Calculated properties

amorphous InGaZnO4 (cooled at 270 K/ps), O atom (bonded to 3 Ga and 1 Zn; 3.04 Å from the defect) at an O vacancy holding one H (charge -1; as H on metal; the missing O was bonded to 1 In and 3 Zn; nearest metals In at 1.6 Å, In at 1.8 Å, Zn at 2.0 Å, Zn at 3.6 Å and In at 3.9 Å) by r2SCAN meta-GGA (remark: such values missed their lab check; a learned potential made the glass; metals trap two of the electrons, and in HSE06 such forms are almost never as stable as charge +1; includes a lasting rearrangement of the glass) → ¹⁷O quadrupolar coupling constant C_Q -3.38 MHz, electric field gradient asymmetry parameter 0.29